Calculated properties

Formula & System & Functional & Cell volume normalized per cation site [Å³] & Mean polar off-site displacement of the anion sublattice from fluorite [Å] \\
\hline
In/Nb co-substituted Pca2₁ Hf0.5Zr0.5O2 (In on 12.5% of cation sites, Nb on 12.5% of cation sites) & zero stress, one Hf12Zr12In4Nb4O64 special quasirandom structure (SQS) & r²SCAN+rVV10 & 33.42 & 0.283 \\